DFT results

Compound & Symmetry & Theory & Result \\
\hline
CaLaON & Pbcm & r2SCAN & 2p-projected electron count per N site in the occupied bands 4.1; N 2p-band center vs. VBM (occupied states) -1.34 eV \\
KPbInCl6 & P-31c & r2SCAN+rVV10 & 3p-projected electron count per K site in the occupied bands 6.0; K 3p-band center vs. VBM (occupied states) -11.47 eV; 6s-projected electron count per Pb site in the occupied bands 2.0; Pb 6s-band center vs. VBM (occupied states) -5.54 eV; 6p-projected electron count per Pb site in the occupied bands 1.2; 5s-projected electron count per In site in the occupied bands 0.8 \\
Sc6NiGe2 & P-62m & r2SCAN & 4p-projected electron count per Ge site in the occupied bands 3.5; Ge 4p-band center vs. E$_{F}$ (occupied states) -2.27 eV \\
PdGaSn & Pnma & r2SCAN & 4d-projected electron count per Pd site in the occupied bands 9.3; Pd 4d-band center vs. E$_{F}$ (occupied states) -3.47 eV; 4s-projected electron count per Ga site in the occupied bands 1.3; Ga 4s-band center vs. E$_{F}$ (occupied states) -5.93 eV; 4p-projected electron count per Ga site in the occupied bands 1.9; Ga 4p-band center vs. E$_{F}$ (occupied states) -3.68 eV \\
BaMnSb$_{2}$ & I4/mmm & r2SCAN+rVV10 & 5p-projected electron count per Ba site in the occupied bands 6.0; Ba 5p-band center vs. E$_{F}$ (occupied states) -13.65 eV; 3d-projected electron count per Mn site in the occupied bands 5.5; Mn 3d-band center vs. E$_{F}$ (occupied states) -3.64 eV; 5s-projected electron count per Sb site in the occupied bands 1.8; Sb 5s-band center vs. E$_{F}$ (occupied states) -9.12 eV \\
BiSc$_{2}$NbO$_{8}$ & Cmmm & r2SCAN & 6s-projected electron count per Bi site in the occupied bands 1.0; Bi 6s-band center vs. VBM (occupied states) -9.04 eV; 6p-projected electron count per Bi site in the occupied bands 1.0; Bi 6p-band center vs. VBM (occupied states) -4.46 eV; 3d-projected electron count per Sc site in the occupied bands 1.1; Sc 3d-band center vs. VBM (occupied states) -2.77 eV \\
YSb$_{3}$ & Pmm2 & r2SCAN+rVV10 & 4d-projected electron count per Y site in the occupied bands 1.9; Y 4d-band center vs. E$_{F}$ (occupied states) -2.76 eV; 5s-projected electron count per Sb site in the occupied bands 1.7; Sb 5s-band center vs. E$_{F}$ (occupied states) -9.26 eV; 5p-projected electron count per Sb site in the occupied bands 3.4; Sb 5p-band center vs. E$_{F}$ (occupied states) -2.78 eV \\
Rb2SiTe2Se & C2/m & r2SCAN+rVV10 & 4p-projected electron count per Rb site in the occupied bands 6.0; Rb 4p-band center vs. VBM (occupied states) -10.80 eV; 3p-projected electron count per Si site in the occupied bands 2.4; 5s-projected electron count per Te site in the occupied bands 1.8; Te 5s-band center vs. VBM (occupied states) -9.87 eV; 5p-projected electron count per Te site in the occupied bands 4.8 \\